ωB97M-V//ωB97X-D3(BJ) run on gaseous As(iPr)Cl2, name: dichloro(isopropyl)arsine finished: VIE = 9.49 eV
ωB97M-V//ωB97X-D3(BJ) run on gaseous AsF5, name: arsenic pentafluoride (remark: unsure, as CCSD(T) disagrees; the double hybrid and the other functionals disagree) finished: VIE = 15.32 eV
PBE0-D3(BJ)//ωB97X-D3(BJ) run on gaseous SeMe(CF3), name: methyl(trifluoromethyl)selenium finished: VIE = 9.35 eV
ωB97M-V//ωB97X-D3(BJ) run on gaseous SiMe3(nBu), name: butyltrimethylsilane (remark: not checked against measurements) finished: VIE = 9.74 eV, adiabatic IE = 8.73 eV